Calculated properties

KTaMo2O9 (Cm) by r²SCAN -> optical dielectric constant 4.48, wavenumber of the softest optical phonon 55 1/cm, highest zone-centre vibrational frequency including the LO shift 972 1/cm, greatest of the three principal refractive indices 2.20, max. principal BEC of Ta 10.32 e
RbTlWO4 (#12) by r²SCAN -> magnetic moment per atom 0.00 μB per atom
Ni3CdInS2 (#166), compare: mixture by GGA-PBE -> electronic band gap at the PBE level 0.00 eV
Sn3IrPO4 (#146), element: Sn by r²SCAN -> span of ¹¹⁹Sn chemical isomer shifts among the tin sites 0.00 mm/s, ¹¹⁹Sn quadrupole splitting 5.30 mm/s
K2Te3 (#62) by DD-RSH-CAM with spin-orbit coupling -> theoretical DD-RSH-CAM minimum direct gap minus fundamental gap 0.18 eV
Ni2CoWO6 (#146) by r²SCAN -> formation energy from the elements -1.60 eV/atom
Zr3GeO7 (#160) by r²SCAN -> density ρ 5.94 g cm⁻³, ΔE vs. competing phases 143 meV/atom, E_coh 6.88 eV/atom
SrGa7 (P4/mmm) by r²SCAN -> magnetic moment per atom 0.00 μB per atom
LiPH2S2 (#12) by HSE -> theoretical VBM–CBM gap 3.62 eV
Na5Ca2Al(PO4)4 (#9) by r²SCAN -> theoretical VBM–CBM gap 5.50 eV
Rb2Na2BeP2 (#166), gap: HSE06, wavelength: 589, thickness: 500 by r2SCAN with independent particles and HSE06's gap -> independent-particle electronic dielectric constant 4.87
Na2CuSb (#63), element: Cu by PET-OMAD, harmonic (on a structure that the potential relaxed and DFT didn't) -> frequency of the softest zone-centre optic mode with a machine-learning interatomic potential (negative when imaginary) 69 1/cm, highest zone-centre mode wavenumber from an ML force field neglecting LO/TO splitting 252 1/cm, lowest vibrational wavenumber among modes that double the unit cell (machine-learned force field, negative when imaginary) 37 1/cm, most negative phonon frequency (MLIP, 0 if no imaginary modes) 0 1/cm, phonon ω_max (MLIP) 254 1/cm, average phonon frequency from a machine-learning interatomic potential 122 1/cm